| crystal | symmetry | case | method | remark | result |
|---|---|---|---|---|---|
| Cr1 I2 P2 W1 | P-6m2 | same cell size and shape as WMoP2I2 | PBE | doubtful | DOS within ~0.2 eV of E_F 0.687 states/eV per atom |
| Re1 S4 W1 | P-6m2 | at 1 GPa | rVV10 | - | DOS within ~0.2 eV of E_F 0.533 states/eV per atom; spin polarization near the Fermi level 21.16 %; maximum local spin moment 0.332 μ_B |